Calculated properties

Q: What does PET-MAD-S 1.6 (machine-learned potential) give for ordered Sn$_{0.375}$Ge$_{0.625}$Se (Cm, No. 8) (Cm ordered phase, 25% dissimilar pairs) (remark: doubtful: it includes the strain energy of another functional's geometry)?
A: The total energy with respect to the Cm configuration with 75% unlike-atom pairs is 6.004 meV atom⁻¹.

Q: What does r2SCAN give for ordered Ge$_{0.5}$Si$_{0.5}$O$_{2}$ (Cm, No. 8) (Cm ordered phase, 50% dissimilar pairs)?
A: The total energy with respect to the Cm configuration with 75% unlike-atom pairs is -0.774 meV atom⁻¹.